Computed values

Crystal  Space group  System  Functional  Remark  Result
baddeleyite-type HfO$_2$  -  C–Nb defect pair (CO–NbHf), lowest-energy configuration for each charge state  DD-r2SCAN  not checked against measurements  ΔV$_{rel}$ (q = -2, E$_F$ = E$_V$) 8.5 Å³; relaxation volume for q = -2, E$_F$ at the CBM 6.0 Å³
4H-SiC  P63mc  B on C's site next to Ga on Si's site, in its lowest form at each charge  DD-r2SCAN  the pair may not be bound; not checked against measurements  ΔV$_{rel}$ (q = -2, E$_F$ = E$_V$) 9.8 Å³; relaxation volume for q = -2, E$_F$ at the CBM 8.8 Å³; change in formation energy per unit tensile biaxial strain in the (001) plane for charge state -2 with the Fermi level at the valence band maximum -194 meV/%; lowest slope of formation energy vs. tensile strain among defect orientations, uniaxial stress along [100], charge -2, Fermi level at the valence band maximum -82 meV/%; maximum strain derivative of the defect formation energy over orientations, uniaxial tension along [100], charge state -2, Fermi level at the VBM -75 meV/%
α-Al$_2$O$_3$  -  C–vacancy defect pair (CAl–VAl), lowest-energy configuration for each charge state  HSEsol  not checked against measurements  ΔV$_{rel}$ (q = -2, E$_F$ = E$_V$) 5.4 Å³; relaxation volume for q = -2, E$_F$ at the CBM -10.4 Å³; change in formation energy per unit tensile biaxial strain in the (001) plane for charge state -2 with the Fermi level at the valence band maximum -168 meV/%; formation energy change per unit tensile strain under [100] uniaxial stress, q = -2, E$_F$ at the valence band maximum -59 meV/%
wurtzite GaN  P63mc  Cd on Ga's site next to Mn on Ga's site, in its lowest form at each charge  HSE06  not checked against measurements  Ω$_{rel}$ at q = 0 7.5 Å³; formation energy sensitivity to equibiaxial tensile strain in the (001) plane for the defect with charge 0, ∂E$_{form}$/∂ε -181 meV/%; strain derivative of the defect formation energy for uniaxial stress along [100] (tensile strain positive), charge state 0, minimum over defect orientations -98 meV/%; dE_f/dε for uniaxial stress ∥ [100] (ε > 0 in tension, q = 0, max. over orientations) -43 meV/%